Calculated properties

PbSb2SnO6 in #146 | B1WC | calculated Eg^dir 3.797 eV
BeCd2S2Te in #119 | AK13 | mean high-frequency relative permittivity 5.457 | n_avg (long-wavelength limit, mean over directions) 2.336
CoGe2 in Cmce, -1.5% biaxial strain in the (100) plane | PET-MAD-S 1.6 (machine-learned potential) (remark: without LO-TO splitting) | highest-frequency Γ mode without LO–TO splitting 288 cm^-1
VNa3O4 in #215 | hybrid DFT (HSE06) | calculated band gap 5.57 eV
ordered Rb0.5Cs0.5HgAs in #164 | DFT (PBEsol) | B0 29 GPa
Al2PtRh in #123 | optPBE-vdW | N(E) within ~0.2 eV of EF 0.284 states/eV per atom | average vF 8.088 10⁵ m/s
MnZr3O in #221 | DFT (LDA) | net magnetization 0.53 Bohr magnetons per atom
Cd4ZnBeS6 in #8 | AM05 (remark: doubtful: it includes the strain energy of another functional's geometry) | formation enthalpy -0.66 eV atom⁻¹
Ca2ThS4 in Cmmm | hybrid DFT (HSE06) | calculated band gap 3.34 eV
Ni4Pt2CoFe in #21 | DFT (r2SCAN) | mean nearest-neighbour (NN) distance of iron for a coordination number of 12 2.583 Å
Lu2C3N6 in #12 | DFT (PBEsol) | Debye temperature from elastic constants 427.6 K
GeH4 in #15, under 8 GPa | r2SCAN+rVV10 | a 7.321 Å | cell parameter along the b axis 3.697 Å | unit cell dimension c 7.126 Å | crystallographic density Dx 3.061 g/cm3 | mean nearest-neighbor separation 1.510 Å | mean distance between the germanium site and the 4 closest atoms 1.510 Å
wolframite-type TaScO4 in #13, ε_[100] = -2%, uniaxial | revPBE0+SOC | calculated Eg^dir 6.549 eV
AgAuNi2 in #225, with the lattice vectors of Ni2AuSn | DFT (PBEsol) | N(E) within ~0.2 eV of EF 1.485 states/eV per atom | average vF 1.771 10⁵ m/s | spin polarisation near the Fermi level -53.93 % | maximum atom-resolved spin moment 0.240 Bohr magnetons
PdNiRh4La2B2 in #139, ε_[001] = +1.5%, uniaxial | optB86b-vdW | N(E) within ~0.2 eV of EF 0.205 states/eV per atom
Sn3C5 in #215 | MS0 | calculated band gap 0.00 eV
HgP2 in #33, ε_[001] = +0.75%, uniaxial | DFT (r2SCAN) | a 9.850 Å | cell parameter along the b axis 5.430 Å | unit cell dimension c 5.191 Å | crystallographic density Dx 6.282 g/cm3 | mean nearest-neighbor separation 2.288 Å | minimum distance from P to its nearest neighbors 2.177 Å
Al2CuRh in #123 | hybrid DFT (HSE06) | transverse sound velocity vt of the polycrystalline aggregate 3.013 km/s | Debye temperature from elastic constants 426.1 K
TiSi2C3 in #186 | DFT (PBEsol) (remark: without LO-TO splitting) | highest-frequency Γ mode without LO–TO splitting 853 cm^-1
CuCNTe in #186 | PBEsol+D3 | mean atomic volume 22.9 A^3/atom
Pd3V2 in #139 | DFT (PBEsol) | N(E) within ~0.2 eV of EF 0.990 states/eV per atom | G_VRH 94.04 GPa | modulus of elasticity (Hill average) 246.2 GPa | C11 395.5 GPa | C12 82.33 GPa | C13 163.0 GPa
L12 PtMn3, ε_[110] = +1.2%, uniaxial | r2SCAN+SOC | N(E) within ~0.2 eV of EF 0.541 states/eV per atom | maximum atom-resolved spin moment 3.960 Bohr magnetons | maximum on-site orbital magnetic moment (absolute value) 0.056 Bohr magnetons; vs observed: unstrained PtMn3 (cubic, Pm-3m): ordered moment = 3 μB (for Mn, 77 K)
ordered NaGaS0.5Se1.5 in #5 | HISS | calculated Eg^dir 3.563 eV | hole conductivity effective mass (directional harmonic mean) 0.572 m_0 | G_VRH 13.15 GPa | modulus of elasticity (Hill average) 35.09 GPa | ν (Hill average) 0.334 | vL (polycrystal) 3.764 km/s
AgSbF6 in #148 | HISS | calculated Eg^dir 5.144 eV
Sc2PN in #123 | HISS | mean atomic volume 15.1 A^3/atom
PbSnK2F6 in #6 | DD-r2SCANH | calculated band gap 6.48 eV
Cu4Zn2SiGeS8 in Pm | SevenNet-l3i5 (machine-learned potential) | lowest zone-center optical phonon frequency (negative if imaginary) 59.19 cm^-1
MoHfSe2Te2 in #156 | hybrid DFT (HSE06) (remark: doubtful: it includes the strain energy of another functional's geometry) | formation enthalpy -0.67 eV atom⁻¹
GaSb, under biaxial strain of +2.4% in the (111) plane | hybrid DFT (HSE06) | calculated band gap 0.35 eV; vs observed: unstrained GaSb (cubic, F-43m): band gap = 0.72 eV (300 K)
PbSiGe2 in C2/m, +3% uniaxial strain along [010], other dimensions held | DFT (PBEsol) (remark: without LO-TO splitting) | highest-frequency Γ mode without LO–TO splitting 354 cm^-1
AuCoPd2 in #123 | MN15-L | net magnetization 0.67 Bohr magnetons per atom
ordered Cs0.5K0.25Rb0.25AuSe in #44 | hybrid DFT (HSE06) | crystallographic density Dx 5.715 g/cm3 | mean nearest-neighbor separation 2.799 Å | a 7.064 Å | cell parameter along the b axis 14.06 Å | unit cell dimension c 8.743 Å | mean nearest-neighbour (NN) distance of rubidium for a coordination number of 13 3.918 Å